Simulation summary

Task: estimate the SCAN result for ordered CoAl0.75Ga1.25 (P-43m, cubic) (remark: doubtful: it includes the strain energy of another functional's geometry).
Answer: alloy formation enthalpy from the Fm-3m parent compounds CoAl2 and CoGa2 -20.28 meV atom⁻¹

Q: What does SCAN give for ordered CoAl0.5Ga1.5 (Pn-3m, cubic) (remark: doubtful: it includes the strain energy of another functional's geometry)?
A: The alloy formation enthalpy from the Fm-3m parent compounds CoAl2 and CoGa2 is -12.65 meV atom⁻¹.